rhodonite (manganese metasilicate) (P-1) by r²SCAN+U shifted to the HSE06 gap → direct optical absorption onset E_onset at 1 μm⁻¹ 5.31 eV, theoretical absorption onset relative to the band gap 1.04 eV, direct optical absorption onset E_onset at 10 μm⁻¹ 6.58 eV, optical absorption coefficient for vertical transitions at a wavelength of 589 nm 0.00 per μm, η_max of an ideal 0.5 μm thick solar cell (direct transitions only) 0.0 %
Ba2 Cu2 O6 Sb1 (C2/m) by DFT-HSE06 → highest Cu on-site moment magnitude within atom-centered spheres 0.35 μ_B
Cl8 Fe2 Na3 (C2/m) by r²SCAN+U+rVV10 → Fe 3d projected DOS at the Fermi level (states/eV per Fe atom) 3.03, Cl 3p projected DOS at the Fermi level (states/eV per Cl atom) 0.19
C6H7BrO4 (P-1) by r²SCAN+rVV10 → theoretical lowest direct bandgap 4.61 eV
Cs4P2S9 (C2/c) by r²SCAN+rVV10 → nearest-neighbour P–S distance 2.00 Å, nearest-neighbour S–S distance 2.06 Å, nearest-neighbour Cs–S distance 3.50 Å
Ge1 N3 Ti4 (P63/mmc) by DFT-r2SCAN → electron occupation of the 3d subshell per titanium atom 2.6, band center ε_3d − EF of occupied Ti states -3.53 eV, electron occupation of the 4s subshell per germanium atom 1.5, band center ε_4s − EF of occupied Ge states -9.23 eV, electron occupation of the 4p subshell per germanium atom 2.9, band center ε_4p − EF of occupied Ge states -3.86 eV
Ba2 N1 P1 Zn1 (P21/m) by r²SCAN+rVV10 → effective electron mass at 11° to the [101] direction 0.54 m₀, electron effective mass along [010] 0.57 m₀, effective electron mass at 4° to the [10−1] direction 2.0 m₀
La6BiAs3Te2 (C2/m) by r²SCAN+rVV10 → band center ε_6p − EF of occupied Bi states -1.99 eV, electron occupation of the 4s subshell per arsenic atom 1.5, band center ε_4s − EF of occupied As states -10.51 eV, electron occupation of the 4p subshell per arsenic atom 3.8, band center ε_4p − EF of occupied As states -2.56 eV, electron occupation of the 5s subshell per tellurium atom 1.6